DFT results

According to r2SCAN, Mg substituting for Co in Mn2CoGe [F-43m] (1 in 8) (remark: doubtful: the run may have ended in a false, metastable or unconverged electronic or spin state) has an a-axis length of 5.987 Å, a mean distance between the dopant and its 8 nearest neighbours of 2.756 Å and a relative variation of the volume per atom of 2.007 %. According to r2SCAN, the N_P defect (site 2 of 3) in Al7P3AsSb3 [R3m, rhombohedral] (substituted fraction x = 1/9) has a substitution energy of 0.87 eV. According to optB88-vdW, the Ga_Ir defect in IrAl3 [P63/mmc, hexagonal] (doped with 25% gallium) (remark: doubtful: it relaxed to a cell whose proportions differ from the given one's by over 8%) has an average DOS within approximately ±0.4 eV of the Fermi level of 0.212 states/eV per atom. According to PET-OMat-S (machine-learned potential), the H_i[0] defect in In5AlAs3Sb3 [Pm, monoclinic] (24-atom cell, μi = μi(pure element)) has a formation energy of 1.01 eV. At the PBEsol level, a (010)-oriented Pb2SnS3 surface [Pmmn, orthorhombic] (12.4-Å-thick slab) shows an E_vac − E_CBM of 3.35 eV. According to MACE-MPA-0 (machine-learned potential), the (001) surface of CaPt4Ge2 [P42/mnm] (7.9 Å film) has an E_surf of 1.31 J/m2. At the r2SCAN level, the P_S defect (3-fold site) in Al5S8 [F-43m, cubic] (substituted fraction x = 1/32) shows a substitution energy of 0.23 eV. According to PBEsol, Sc4SbBi3 [P2/c, monoclinic] has a volume of 25.7 Å3/atom.